{"compound": "LiZn", "system": "(001)-oriented film, thickness ~7 Å, Ag replacing the outermost Li atoms", "method": "LDA", "work function [eV]": 4.4}
{"compound": "Si2TaTi", "space_group": "No. 71", "system": "(1 0 0) facet, 3.5 Å thick film", "method": "GGA-PBE", "work function [eV]": 3.8}
{"compound": "B2Ta3", "system": "(100)-oriented film, ~9 Å thick", "method": "LDA", "work function [eV]": 4.1}
{"compound": "NiAs-type CrSb", "system": "(11-20) facet, 8.0 Å thick film", "method": "GGA-PBE", "work function [eV]": 4.6}
{"compound": "rock-salt NZr", "space_group": "No. 225", "system": "(1 1 0) facet, 9.8 Å thick film", "experiment": "NZr (Fm-3m): work function 3.9 eV", "method": "GGA-PBE", "work function [eV]": 2.8}
{"compound": "Mo2NbTa", "space_group": "No. 225", "system": "(1 1 0) facet, 9.0 Å thick film", "method": "GGA-PBE", "work function [eV]": 4.5}
{"compound": "ZrTa4C5", "space_group": "Immm", "system": "(010) surface, 4.5 Å film", "experiment": "Ta0.8Zr0.2C (alloy): work function 4.01 eV (polycrystal, 1800 K, effective work function for A = 120 A/cm2/K2, vacuum hot-pressed, thermionic emission)", "method": "GGA-PBE", "work function [eV]": 3.2}
{"compound": "Ni2Sc2Sn", "space_group": "No. 127", "system": "(1 0 0) facet, 10.5 Å thick film", "method": "r²SCAN", "work function [eV]": 3.2}
{"compound": "Cd3Pd", "system": "(111)-oriented film, ~7 Å thick", "method": "WC", "work function [eV]": 4.4}
{"compound": "N3NbTi2", "space_group": "No. 71", "system": "(0 0 1) facet, 13.6 Å thick film", "method": "GGA-PBEsol", "work function [eV]": 3.5}
{"compound": "FeSi-type GeRu", "system": "(0 0 1) facet, 4.9 Å thick film", "method": "GGA-PBE", "work function [eV]": 4.7}
{"compound": "Hf4S3SeTe4", "system": "free-standing 2D crystal", "method": "AM05", "work function [eV]": 4.7}
{"compound": "simple cubic Ge", "system": "(1 1 1) facet, 4.6 Å thick film", "experiment": "Ge (Fd-3m): work function 4.8 eV (single crystal, (111) face, p-type)", "method": "r²SCAN", "work function [eV]": 3.7}
{"compound": "hexagonal NTa2", "space_group": "No. 162", "system": "(10-10) facet, 9.1 Å thick film", "method": "r²SCAN", "work function [eV]": 4.1}
{"compound": "GaSb", "space_group": "I-4m2", "system": "(100) surface, 8.3 Å film", "experiment": "GaSb (F-43m): work function 4 eV (single crystal, (100) face, p-type)", "method": "GGA-PBE", "work function [eV]": 4.5}
{"compound": "PdNiSi2", "system": "(010) film, about 12 Å thick (on the ordered crystal's own axes)", "method": "optB88-vdW", "work function [eV]": 4.3}